formula, space group, system, functional, result
α-lithium oxide, -, "Mo_Li center, 1 in every 32 substituted", hybrid DFT (HSE06), cell parameter a 4.645 Å; mean dopant-site bond length (CN = 4) 2.226 Å; relative variation of the volume per atom 4.895 %
In3GaSb4, I-42m, -, DFT (r2SCAN), cell parameter a 6.451 Å; lattice parameter c 12.89 Å